First-principles data

[DFT-r2SCAN] Sr2Pd6GaSi (space group C2/m): mean Bader charge (Sr) = 1.44 e, mean Bader charge (Pd) = -0.66 e, mean Bader charge (Ga) = 0.31 e, mean Bader charge (Si) = 0.78 e